DFT results

1. single Co atom on unsupported 1H-phase WS₂ monolayer with a W vacancy and three of the S atoms bonded to it also missing, cut from the upper face: r2SCAN+rVV10 (remark: not checked against measurements; leaving the opening costs more) out-of-plane diffusion barrier across the sheet from the top side, from the landing site 0.02 eV, penetration barrier from below, relative to the landing site 0.04 eV
2. initially bare (110)-oriented InP after a surface uptake of 8.2 × 10¹⁴ HCl/cm², surface unit cell of 1.47 nm²: RPBE//r2SCAN+rVV10 (remark: a rebuilt layer, which a real surface needn't reach; r2SCAN+rVV10 missed its lab check on level shifts) change in vacuum level on surface modification, aligned to the potential in the slab interior 0.84 eV
3. Si(100)-(2×1), with one H on each dimer atom, etch step (*Si)2SiF2 + HF(g) → (*Si)SiF3 + *SiH (HF breaking the Si-Si back bond; once the site has reacted with 1 HF), 1.18 nm² cell: transition-state theory on rev-vdW-DF2//r2SCAN+rVV10 (remark: r2SCAN+rVV10 missed its lab check on barriers) log10 of the reaction rate per free site (s⁻¹) from the gas at 1 Torr and 25 °C -15.9, log10 of the reaction rate per free site (s⁻¹) from the gas at 1 Torr and 250 °C -7.8, log10 of the reaction rate per free site (s⁻¹) from the gas at 1 Torr and 600 °C -3.4, log10 k (k in s⁻¹) at 25 °C, starting from the adsorbed state -10.1, log10 k (k in s⁻¹) at 250 °C, starting from the adsorbed state -0.6
4. a bilayer of WSSe (S-W-Se from the bottom) on MoSe2 sliding from AbA BcB to AbA CaC stacking, sites lettered from the bottom, anions in capitals, strained to a common lattice: optB86b-vdW (remark: not checked against measurements; sensitive to the choice of valence shells) interlayer binding energy (in AbA BcB stacking) 25.15 meV/Å², sliding barrier (out of AbA BcB stacking) 19.09 meV per unit cell, sliding barrier per area (out of AbA BcB stacking) 2.076 meV/Å², energy barrier along the sliding pathway from the AbA CaC-stacked structure 13.38 meV per unit cell, peak interlayer shear stress (out of AbA BcB stacking) 537 MPa
5. bilayer of α-In2Se3 (fourfold side down) sliding from AbBcA BcCaB to AbBcA CaAbC stacking, stacking listed bottom to top, anions in uppercase: rev-vdW-DF2 (remark: not checked against measurements; rough, as the gap is nearly or fully closed; a layer's own planes slip at some shifts, so it may keep its form only by symmetry; sensitive to the choice of valence shells) interlayer binding energy (in AbBcA BcCaB stacking) 17.45 meV/Å², peak interlayer shear stress (out of AbBcA BcCaB stacking) 415 MPa
6. reaction of AlH(CH₃)₂ with H₂O₂ to form Al(CH₃)₂(OOH) and H₂ in the gas phase: PBE0-D3(BJ)//ωB97X-D3(BJ) (remark: the same calculation in ωB97M-V missed its lab check on activation energies) enthalpy of activation at 298 K (singlet pathway, from separated reactants) -30.4 kJ mol⁻¹
7. gas-phase dissociation Pt(CO)2(NCMe)⁺ → Pt(CO)2⁺ + MeCN, NCMe: acetonitrile: ωB97M-V//ωB97X-D3(BJ) (remark: not checked against measurements; far from the other functionals) ΔE of dissociation at 0 K 1.97 eV
8. gaseous ScI, name: scandium monoiodide: binary-encounter-Bethe (BEB) theory on Hartree-Fock orbitals with an ωB97M-V threshold (remark: not checked against measurements; Hartree-Fock's electronic state may differ from DFT's; a ground state's spin is unsure) total electron ionization cross section at 50 eV 10.7 Å², total electron ionization cross section at 70 eV 10.3 Å², total electron ionization cross section at 100 eV 9.24 Å², total electron ionization cross section at 200 eV 6.67 Å², total electron ionization cross section at 500 eV 3.69 Å², total electron ionization cross section at 1000 eV 2.19 Å²
9. gadolinium-doped wurtzite GaN (33.3% of cation sites), σ = 0, single SQS configuration, Ga₃₂Gd₁₆N₄₈: hybrid DFT (HSE06) (remark: the same calculation in r2SCAN+rVV10 missed its lab check) high-frequency relative permittivity ε∞ perpendicular to c 5.78, electronic contribution-only relative permittivity ε∞,33, 3 ∥ c 5.82
10. 3C-SiC (space group F-43m) doped with 3.0×10²¹ cm⁻³ Te occupying 6.25% of the C sites, neutral dopants in a periodic supercell, undoped r2SCAN lattice parameters, without SOC: DFT (r2SCAN) (remark: the same calculation in HSE06 missed its lab check; the mass is rough, as the band is strongly mixed) electron conductivity effective mass 0.460 m_e, bare plasma energy 4.26 eV
11. Ni impurity at the Σ9 (221)[11̄0] symmetric tilt grain boundary in face-centered cubic Rh, solute swapped for a Rh atom 2.4 Å from the plane of the boundary, one per 0.87 nm² of boundary area: DFT (r2SCAN) (remark: this method missed its lab check) ΔE_seg (bulk Rh substitutional reference, negative = exothermic segregation) -0.01 eV
12. the aqueous cleavage of the Si-C bond of Si(OH)3-CH2SiH3 (a cluster model of SiC or SiCO) by water, 1 further explicit water, in pure water, direct path with no adduct: r2SCAN-D4/SMD//B3LYP-D4 (remark: this method missed its lab check) free energy of the pre-reaction complex with respect to the isolated reactants at 25 °C 8.4 kJ mol⁻¹, Gibbs energy of the transition state relative to the separated reactants (Si-O forms, Si-C breaks and H transfer, 25 °C) 179.5 kJ/mol, G(product complex) − G(separated reactants) at 25 °C -66.8 kJ mol⁻¹
13. Q³ α-cristobalite SiO₂(101) surface (4.9 SiOH nm⁻²), band of the Zr-Cl stretch of Cl bonded to Zr (mixed with the skeletal bend at Hf bonded to five O; one mode per cell) at the reacting site after the step Hf-O-H* + ZrCl4 → Hf-O-ZrCl3* + HCl (earlier: HfCl4 binds at O-H and loses Cl as HCl, then H2O replaces the grafted group's Cl with OH, releasing HCl (three times)), 1.6 nm² supercell: DFT (PBEsol) (remark: not checked against measurements; the product may have lower forms; less sure, as it couples to atoms that were held) per-cell infrared absorption intensity for light polarized normal to the surface 0.4 km/mol
14. dissociation step *Rh(C₂H₅)F₂ → *RhF₂ + *C₂H₅ on the (110) facet of RhAl terminated by both Al and Rh: r2SCAN+rVV10//rev-vdW-DF2 (remark: the same calculation in rev-vdW-DF2 missed its lab check) activation energy from the adsorbed reactant 1.11 eV
15. Y₃Pd₄ (R3̄), after r2SCAN structural relaxation: LAK + Boltzmann transport with a constant mean free path (remark: the same calculation in r2SCAN missed its lab check; the mean Hall coefficient's sign depends on the scattering that is assumed) weak-field ordinary Hall coefficient at 295 K with the magnetic field along the a axis -0.411 ×10⁻¹⁰ m³/C, ordinary Hall coefficient R0 in the low-field limit (T = 295 K, H ∥ c, negative for electrons) 1.77 ×10⁻¹⁰ m³/C, directionally averaged low-field Hall coefficient R0 at T = 295 K 0.317 ×10⁻¹⁰ m³/C
16. slab model of the tetragonal ZrO₂ (110) surface (P42/nmc, free-standing, 4 cation layers), indexed with a = 3.6 Å, b = 3.6 Å, c = 5.2 Å, 2 × (O → 2 F) per 26 Å² surface cell on each side: PBEsol on r2SCAN+rVV10 geometries (remark: not checked against measurements; the film left that phase as it relaxed, and what it became depends on the search; the bare film was held to its symmetry) surface reaction energy for HF on the bare film, per O swapped for 2 F with H₂O eliminated (negative if downhill) -2.839 eV